Relaxed structures from a DFT study of the reaction PH3(g) + Cl* → PH2* + HCl(g) (exchange with a surface group; the molecule's H atom bonds to the surface group's Cl atom, and the rest of the molecule stays on the surface) at a surface Ga atom on otherwise clean GaAs(111)A-2×2

They can include metastable forms and reference structures, such as a clean host or a free molecule. Learned potentials proposed many of the starting structures, and made any amorphous part.

A slab (As48ClGa45H13P), relaxed in r2SCAN+rVV10 with the first 33 atoms held:
108
Lattice="13.834 0 0 6.917 11.9806 0 0 0 27.5" pbc="T T F"
H 6.917 0 6
H 3.458 1.997 6
H 10.375 1.997 6
H 13.834 3.994 6
H 3.459 5.99 6
H 10.376 5.99 6
H 6.917 7.987 6
H 10.376 9.984 6
H 17.293 9.984 6
As 0 0 7.53
As 6.917 0 7.53
As 3.458 1.997 7.53
As 10.375 1.997 7.53
As 6.917 3.994 7.53
As 13.834 3.994 7.53
As 3.459 5.99 7.53
As 10.376 5.99 7.53
As 6.917 7.987 7.53
As 13.834 7.987 7.53
As 10.376 9.984 7.53
As 17.293 9.984 7.53
Ga 2.306 0 8.345
Ga 9.223 0 8.345
Ga 5.764 1.997 8.345
Ga 12.681 1.997 8.345
Ga 2.306 3.994 8.345
Ga 9.223 3.994 8.345
Ga 5.764 5.99 8.345
Ga 12.681 5.99 8.345
Ga 9.223 7.987 8.345
Ga 16.14 7.987 8.345
Ga 5.764 9.984 8.345
Ga 12.681 9.984 8.345
As 2.36 0.001 10.794
As 5.73 1.953 10.792
As 12.654 2.044 10.796
As 9.277 3.996 10.796
As 16.138 3.996 10.766
As 12.655 5.95 10.791
As 5.739 6.035 10.797
As 9.222 7.988 10.767
As 16.195 7.987 10.796
As 5.739 9.93 10.793
As 12.653 10.029 10.796
As 16.139 11.979 10.765
Ga 8.054 2.013 11.549
Ga 1.144 1.98 11.561
Ga 4.626 3.996 11.572
Ga 8.062 5.976 11.574
Ga 14.976 6.008 11.565
Ga 11.544 7.987 11.572
Ga 8.062 10.002 11.564
Ga 14.976 9.965 11.563
Ga 18.468 11.973 11.554
Ga 4.612 -0.001 11.72
Ga 11.533 4.003 11.715
Ga 4.612 7.982 11.728
As 1.166 2.012 14.018
As 8.05 1.986 13.998
As 4.598 4 14.024
As 8.082 6.01 14.026
As 15.002 5.981 14.016
As 11.502 7.969 14.023
As 8.077 9.963 14.016
As 14.988 9.993 14.018
As 18.436 11.962 14.009
As 11.535 4.015 14.134
As 4.612 7.98 14.147
As 11.525 11.978 14.139
Ga 10.356 1.983 14.787
Ga 6.922 4.008 14.8
Ga 13.823 7.979 14.79
Ga 6.927 11.978 14.783
Ga 3.454 2.021 14.926
Ga 13.867 3.998 14.917
Ga 6.936 7.985 14.942
Ga 10.367 9.955 14.921
Ga 17.274 9.992 14.919
Ga 13.853 11.977 14.922
Ga 3.447 5.97 14.953
Ga 10.35 6.001 14.98
As 10.42 2.125 17.25
As 6.882 3.978 17.248
As 13.823 7.974 17.289
As 6.954 11.914 17.296
As 7.193 0.008 17.409
As 3.301 2.245 17.419
As 14.192 4.041 17.406
As 17.144 5.751 17.42
As 10.23 6.257 17.433
As 7.223 7.978 17.403
Ga 16.293 7.974 17.448
As 10.244 9.717 17.412
Ga 5.667 9.775 17.447
Ga 12.605 10.124 17.438
As 17.15 10.213 17.413
Ga 9.445 11.966 17.44
Ga 5.663 1.849 17.468
Ga 12.81 2.107 17.485
Ga 12.569 5.817 17.475
Ga 5.691 6.108 17.712
H 9.921 0.819 17.813
Ga 9.216 4.132 18.03
Cl 9.049 3.94 20.24
P 5.89 5.964 20.213
H 7.149 6.152 20.814
H 5.468 4.806 20.897
H 5.136 6.926 20.917

A slab (As48Ga45H12P), relaxed in r2SCAN+rVV10 with the first 33 atoms held:
106
Lattice="13.834 0 0 6.917 11.9806 0 0 0 27.5" pbc="T T F"
H 6.917 0 6
H 3.458 1.997 6
H 10.375 1.997 6
H 13.834 3.994 6
H 3.459 5.99 6
H 10.376 5.99 6
H 6.917 7.987 6
H 10.376 9.984 6
H 17.293 9.984 6
As 0 0 7.53
As 6.917 0 7.53
As 3.458 1.997 7.53
As 10.375 1.997 7.53
As 6.917 3.994 7.53
As 13.834 3.994 7.53
As 3.459 5.99 7.53
As 10.376 5.99 7.53
As 6.917 7.987 7.53
As 13.834 7.987 7.53
As 10.376 9.984 7.53
As 17.293 9.984 7.53
Ga 2.306 0 8.345
Ga 9.223 0 8.345
Ga 5.764 1.997 8.345
Ga 12.681 1.997 8.345
Ga 2.306 3.994 8.345
Ga 9.223 3.994 8.345
Ga 5.764 5.99 8.345
Ga 12.681 5.99 8.345
Ga 9.223 7.987 8.345
Ga 16.14 7.987 8.345
Ga 5.764 9.984 8.345
Ga 12.681 9.984 8.345
As 2.361 -0.001 10.793
As 9.221 -0.001 10.767
As 5.73 1.953 10.794
As 12.655 2.043 10.796
As 2.306 3.995 10.768
As 9.275 3.996 10.796
As 5.736 6.036 10.797
As 12.658 5.951 10.789
As 9.219 7.986 10.768
As 16.196 7.986 10.793
As 5.741 9.93 10.791
As 12.654 10.03 10.796
Ga 1.147 1.979 11.562
Ga 8.053 2.013 11.554
Ga 4.629 3.996 11.579
Ga 8.057 5.974 11.574
Ga 14.978 6.008 11.567
Ga 11.543 7.987 11.563
Ga 8.062 10.002 11.57
Ga 14.978 9.963 11.564
Ga 18.468 11.971 11.551
Ga 4.612 0 11.722
Ga 11.534 4.003 11.706
Ga 4.611 7.985 11.728
As 1.169 2.005 14.018
As 8.045 1.991 14.009
As 4.589 4.008 14.033
As 8.06 6.012 14.028
As 15.019 5.981 14.014
As 11.512 7.987 14.017
As 8.071 9.947 14.019
As 14.993 9.989 14.018
As 18.442 11.952 14.008
As 11.545 4.022 14.128
As 4.611 7.984 14.139
As 11.526 11.979 14.14
Ga 10.366 1.981 14.75
Ga 6.904 4.01 14.827
Ga 13.835 7.972 14.792
Ga 6.934 11.969 14.786
Ga 3.457 2.022 14.933
Ga 13.882 4 14.908
Ga 10.343 6.021 14.922
Ga 10.357 9.961 14.923
Ga 17.276 9.985 14.933
Ga 13.856 11.969 14.92
Ga 3.463 5.988 14.985
Ga 6.915 7.98 14.977
As 10.445 2.093 17.247
As 6.797 4.014 17.308
As 13.828 7.971 17.29
As 6.954 11.884 17.298
As 3.317 2.236 17.425
As 14.207 4.032 17.401
As 3.327 5.754 17.418
Ga 12.597 5.815 17.45
As 10.239 6.273 17.418
As 7.209 7.947 17.408
As 10.238 9.709 17.411
Ga 12.597 10.108 17.437
As 17.157 10.208 17.419
Ga 9.442 11.96 17.449
As 14.116 11.959 17.407
Ga 5.68 1.819 17.468
Ga 12.853 2.081 17.484
Ga 9.182 4.137 17.525
Ga 16.309 7.958 17.469
Ga 5.668 9.73 17.474
H 9.77 0.843 17.755
Ga 5.647 6.176 18.087
P 5.74 6.17 20.436
H 7.128 5.864 20.489
H 5.341 4.815 20.601

A slab (As48ClGa45H13P), relaxed in r2SCAN+rVV10 with the first 33 atoms held:
108
Lattice="13.834 0 0 6.917 11.9806 0 0 0 27.5" pbc="T T F"
H 6.917 0 6
H 3.458 1.997 6
H 10.375 1.997 6
H 13.834 3.994 6
H 3.459 5.99 6
H 10.376 5.99 6
H 6.917 7.987 6
H 10.376 9.984 6
H 17.293 9.984 6
As 0 0 7.53
As 6.917 0 7.53
As 3.458 1.997 7.53
As 10.375 1.997 7.53
As 6.917 3.994 7.53
As 13.834 3.994 7.53
As 3.459 5.99 7.53
As 10.376 5.99 7.53
As 6.917 7.987 7.53
As 13.834 7.987 7.53
As 10.376 9.984 7.53
As 17.293 9.984 7.53
Ga 2.306 0 8.345
Ga 9.223 0 8.345
Ga 5.764 1.997 8.345
Ga 12.681 1.997 8.345
Ga 2.306 3.994 8.345
Ga 9.223 3.994 8.345
Ga 5.764 5.99 8.345
Ga 12.681 5.99 8.345
Ga 9.223 7.987 8.345
Ga 16.14 7.987 8.345
Ga 5.764 9.984 8.345
Ga 12.681 9.984 8.345
As 2.36 0 10.794
As 5.73 1.953 10.792
As 12.654 2.044 10.796
As 9.277 3.996 10.796
As 16.138 3.995 10.766
As 12.655 5.95 10.791
As 5.739 6.035 10.797
As 9.222 7.988 10.767
As 16.195 7.987 10.796
As 5.739 9.93 10.793
As 12.653 10.029 10.796
As 16.139 11.979 10.765
Ga 8.054 2.012 11.549
Ga 1.144 1.98 11.562
Ga 4.626 3.996 11.572
Ga 8.062 5.976 11.574
Ga 14.976 6.008 11.565
Ga 11.545 7.987 11.572
Ga 8.062 10.002 11.564
Ga 14.976 9.965 11.563
Ga 18.468 11.972 11.554
Ga 4.612 -0.001 11.72
Ga 11.533 4.003 11.715
Ga 4.612 7.982 11.728
As 1.166 2.012 14.018
As 8.05 1.986 13.998
As 4.598 4 14.024
As 8.083 6.01 14.026
As 15.002 5.981 14.016
As 11.502 7.969 14.023
As 8.077 9.963 14.016
As 14.988 9.993 14.018
As 18.436 11.962 14.01
As 11.535 4.015 14.134
As 4.612 7.979 14.147
As 11.525 11.978 14.139
Ga 10.356 1.983 14.787
Ga 6.922 4.008 14.8
Ga 13.823 7.979 14.79
Ga 6.927 11.978 14.783
Ga 3.454 2.021 14.926
Ga 13.867 3.998 14.917
Ga 6.936 7.985 14.942
Ga 10.367 9.954 14.921
Ga 17.274 9.992 14.919
Ga 13.853 11.977 14.922
Ga 3.447 5.97 14.953
Ga 10.35 6.001 14.98
As 10.42 2.125 17.25
As 6.882 3.978 17.247
As 13.823 7.973 17.289
As 6.954 11.913 17.296
As 7.193 0.007 17.409
As 3.302 2.245 17.419
As 14.192 4.04 17.406
As 17.144 5.751 17.42
As 10.23 6.257 17.433
As 7.223 7.977 17.403
Ga 16.293 7.974 17.448
As 10.244 9.717 17.412
Ga 5.667 9.775 17.447
Ga 12.605 10.124 17.438
As 17.15 10.213 17.413
Ga 9.445 11.966 17.44
Ga 5.664 1.849 17.468
Ga 12.81 2.107 17.485
Ga 12.569 5.817 17.475
Ga 5.691 6.108 17.712
H 9.92 0.819 17.812
Ga 9.216 4.132 18.03
Cl 9.048 3.941 20.24
P 5.892 5.964 20.214
H 7.152 6.153 20.812
H 5.471 4.806 20.899
H 5.138 6.927 20.918

A slab (As48ClGa45H13P), relaxed in r2SCAN+rVV10 with the first 33 atoms held:
108
Lattice="13.834 0 0 6.917 11.9806 0 0 0 27.5" pbc="T T F"
H 6.917 0 6
H 3.458 1.997 6
H 10.375 1.997 6
H 13.834 3.994 6
H 3.459 5.99 6
H 10.376 5.99 6
H 6.917 7.987 6
H 10.376 9.984 6
H 17.293 9.984 6
As 0 0 7.53
As 6.917 0 7.53
As 3.458 1.997 7.53
As 10.375 1.997 7.53
As 6.917 3.994 7.53
As 13.834 3.994 7.53
As 3.459 5.99 7.53
As 10.376 5.99 7.53
As 6.917 7.987 7.53
As 13.834 7.987 7.53
As 10.376 9.984 7.53
As 17.293 9.984 7.53
Ga 2.306 0 8.345
Ga 9.223 0 8.345
Ga 5.764 1.997 8.345
Ga 12.681 1.997 8.345
Ga 2.306 3.994 8.345
Ga 9.223 3.994 8.345
Ga 5.764 5.99 8.345
Ga 12.681 5.99 8.345
Ga 9.223 7.987 8.345
Ga 16.14 7.987 8.345
Ga 5.764 9.984 8.345
Ga 12.681 9.984 8.345
As 2.361 -0.001 10.796
As 5.728 1.949 10.792
As 12.655 2.045 10.796
As 9.276 3.994 10.796
As 16.137 3.992 10.765
As 5.738 6.031 10.798
As 12.657 5.952 10.792
As 9.223 7.989 10.766
As 16.195 7.987 10.795
As 5.742 9.93 10.792
As 12.653 10.031 10.796
As 16.138 11.978 10.765
Ga 18.468 11.973 11.547
Ga 1.144 1.978 11.569
Ga 8.05 2.01 11.553
Ga 4.623 3.991 11.572
Ga 8.064 5.977 11.568
Ga 14.98 6.006 11.562
Ga 11.545 7.991 11.571
Ga 8.063 10 11.569
Ga 14.974 9.964 11.568
Ga 11.533 4.004 11.711
Ga 4.613 7.981 11.72
Ga 11.528 11.979 11.732
As 1.186 2.007 14.022
As 8.038 1.972 14.003
As 4.589 3.98 14.021
As 8.079 6 14.019
As 14.997 5.982 14.016
As 11.507 7.983 14.025
As 8.085 9.966 14.026
As 14.98 10.009 14.018
As 18.441 11.958 14.003
As 4.61 0.002 14.147
As 11.54 4.021 14.133
As 4.612 7.982 14.14
Ga 10.353 1.983 14.748
Ga 0.013 0.004 14.782
Ga 6.91 3.996 14.791
Ga 13.831 7.992 14.789
Ga 13.875 3.986 14.91
Ga 3.451 5.961 14.926
Ga 6.942 7.981 14.925
Ga 10.376 9.967 14.94
Ga 17.265 9.993 14.91
Ga 3.466 2.005 14.987
Ga 10.352 6.016 14.956
Ga 13.836 11.978 14.975
As 10.433 2.118 17.222
As 6.817 3.976 17.235
As 13.82 7.987 17.288
As 6.964 11.902 17.296
As 7.185 0.031 17.419
As 3.307 2.255 17.435
As 14.197 4.043 17.406
As 17.148 5.758 17.417
As 10.24 6.283 17.43
As 7.219 7.979 17.419
Ga 16.289 7.987 17.439
As 10.256 9.736 17.429
Ga 5.656 9.781 17.442
As 17.145 10.226 17.403
Ga 2.552 0.012 17.469
Ga 12.837 2.093 17.482
Ga 12.588 5.828 17.454
Ga 5.676 6.145 17.454
Ga 12.618 10.157 17.469
H 9.837 0.848 17.782
Ga 9.174 4.147 17.798
Ga 5.655 1.853 17.962
Cl 5.877 2.105 20.198
P 9.049 3.72 20.238
H 8.746 2.409 20.642
H 10.235 3.96 20.963
H 8.13 4.448 21.015

A slab (As48Ga45H12P), relaxed in r2SCAN+rVV10 with the first 33 atoms held:
106
Lattice="13.834 0 0 6.917 11.9806 0 0 0 27.5" pbc="T T F"
H 6.917 0 6
H 3.458 1.997 6
H 10.375 1.997 6
H 13.834 3.994 6
H 3.459 5.99 6
H 10.376 5.99 6
H 6.917 7.987 6
H 10.376 9.984 6
H 17.293 9.984 6
As 0 0 7.53
As 6.917 0 7.53
As 3.458 1.997 7.53
As 10.375 1.997 7.53
As 6.917 3.994 7.53
As 13.834 3.994 7.53
As 3.459 5.99 7.53
As 10.376 5.99 7.53
As 6.917 7.987 7.53
As 13.834 7.987 7.53
As 10.376 9.984 7.53
As 17.293 9.984 7.53
Ga 2.306 0 8.345
Ga 9.223 0 8.345
Ga 5.764 1.997 8.345
Ga 12.681 1.997 8.345
Ga 2.306 3.994 8.345
Ga 9.223 3.994 8.345
Ga 5.764 5.99 8.345
Ga 12.681 5.99 8.345
Ga 9.223 7.987 8.345
Ga 16.14 7.987 8.345
Ga 5.764 9.984 8.345
Ga 12.681 9.984 8.345
As 9.22 0 10.768
As 5.729 1.956 10.794
As 12.656 2.043 10.796
As 2.307 3.996 10.767
As 9.275 3.995 10.796
As 5.737 6.038 10.797
As 12.657 5.951 10.789
As 9.218 7.988 10.767
As 16.196 7.986 10.794
As 5.74 9.932 10.791
As 12.653 10.03 10.795
As 9.279 11.979 10.793
Ga 1.148 1.979 11.561
Ga 8.052 2.014 11.556
Ga 4.629 3.999 11.579
Ga 8.058 5.975 11.575
Ga 14.978 6.007 11.567
Ga 11.543 7.988 11.562
Ga 8.061 10.003 11.57
Ga 14.976 9.963 11.564
Ga 18.469 11.972 11.551
Ga 11.535 4.003 11.706
Ga 4.613 7.985 11.728
Ga 11.529 11.979 11.722
As 1.17 2.005 14.017
As 8.045 1.991 14.009
As 4.586 4.01 14.033
As 8.061 6.014 14.028
As 15.02 5.982 14.012
As 11.512 7.985 14.016
As 8.071 9.947 14.018
As 14.992 9.99 14.018
As 18.441 11.953 14.009
As 11.545 4.021 14.126
As 4.613 7.983 14.14
As 11.527 11.979 14.139
Ga 10.365 1.983 14.755
Ga 6.902 4.012 14.819
Ga 13.834 7.971 14.791
Ga 6.935 11.968 14.783
Ga 3.458 2.02 14.932
Ga 13.882 4.001 14.906
Ga 10.347 6.018 14.924
Ga 10.358 9.96 14.921
Ga 17.276 9.984 14.931
Ga 13.856 11.97 14.921
Ga 3.461 5.99 14.99
Ga 6.915 7.981 14.981
As 10.449 2.093 17.252
As 6.798 4.007 17.296
As 13.83 7.967 17.287
As 6.956 11.881 17.295
As 3.318 2.233 17.424
As 14.211 4.033 17.398
As 3.338 5.754 17.425
Ga 12.596 5.812 17.448
As 10.238 6.273 17.418
As 7.216 7.948 17.413
As 10.241 9.707 17.408
Ga 12.601 10.104 17.437
As 17.158 10.201 17.42
Ga 9.444 11.958 17.445
As 14.119 11.957 17.408
Ga 5.68 1.814 17.466
Ga 12.858 2.08 17.48
Ga 9.181 4.137 17.527
Ga 16.312 7.953 17.467
Ga 5.669 9.728 17.466
H 9.779 0.836 17.752
Ga 5.664 6.167 18.093
P 5.995 5.921 20.411
H 4.869 5.072 20.605
H 5.257 7.094 20.744
